DFT results

Compound & Space group & Case & Method & Remark & Result \\
\hline
Ba$_{2}$CuZn & R3m, no. 160 & (11-20) facet, t$_{film}$ = 6.7 Å & DFT-r2SCAN & - & mean distance to the nearest neighbour 2.860 Å; distance between the film's outermost nuclei 4.600 Å; shortest distance between two atoms 2.425 Å \\
Mn2Fe4CoNiPd4 & Pmm2 & - & DFT-r2SCAN & doubtful: it relaxed to a cell whose proportions differ from the given one's by over 8% & net magnetic moment 2.06 μB/atom \\
RaCd$_{2}$P$_{2}$ & I4/mmm, no. 139 & (101) facet, t$_{film}$ = 12.2 Å & PET-MAD-S 1.6 (machine-learned potential) & - & surface energy 0.69 J/m2 \\
V5Pd7 & C2/m & neutral V vacancy (next to 8 Pd and 4 V), 36-atom cell, V-rich & DFT-r2SCAN & doubtful & formation energy 0.45 eV \\
Ti$_{2}$Ta$_{2}$Ge$_{3}$Si$_{5}$ & C2, no. 5 & As-on-Si substitution (next to 4 Ge, 5 Si, 3 Ta and 2 Ti), 1 out of 10 & DFT-HSE06 & doubtful: it includes the strain energy of another functional's geometry & substitution energy 0.36 eV \\
ScZr2As & Cmcm & P substituting for As, 1 in 6 & DFT-HSE06 & doubtful: it includes the strain energy of another functional's geometry & substitution energy -0.34 eV \\
rock-salt MgSe & Fm-3m & Ir substituting for Mg, 1 in 16 & SevenNet-0+D3(BJ) (machine-learned potential) & - & substitution energy 3.54 eV \\
Y$_{6}$Ag$_{4}$AlGa & I4/mmm, no. 139 & - & DFT-HSE06 & - & density of states within about 0.4 eV of the Fermi level 0.495 states/eV per atom \\